rev-vdW-DF2 run on NH3 on Ru(0001) with 11.8 preadsorbed F atoms per nm², A = 1.02 nm² finished: shortest interfacial N–Ru bond, adsorbate N to surface Ru = 2.13 Å, N–H bond length in the adsorbate = 1.03 Å